bare Mo(110) versus amorphous Al2O3 with 7.2 F per nm², initial uptake of MoF6 with no inhibitor, precursor at 10 Pa / transition-state theory on rev-vdW-DF2//r2SCAN+rVV10 (no better than guessing on published processes) (remark: this method missed its lab check on sticking probabilities; first steps on ideal surfaces, not a film's selectivity; one patch of a glass that a learned potential made; the limits are for a further step that takes 1 s or no time; the slab has a lower form; this approach missed its lab check on selectivity; uptake on Mo(110) may be too high; uptake on fluorinated Al2O3 is rough) / lower limit of log10 of the uptake rate on Mo(110) over that on fluorinated Al2O3 (250 °C): 0.0 / lower limit of log10 of the uptake rate on Mo(110) over that on fluorinated Al2O3 (400 °C): 0.0 / lower limit of log10 of the uptake rate on Mo(110) over that on fluorinated Al2O3 (550 °C): 0.0 / upper limit of log10 of the uptake rate on Mo(110) over that on fluorinated Al2O3 (250 °C): 1.1 / upper limit of log10 of the uptake rate on Mo(110) over that on fluorinated Al2O3 (400 °C): 4.5 / upper limit of log10 of the uptake rate on Mo(110) over that on fluorinated Al2O3 (550 °C): 6.6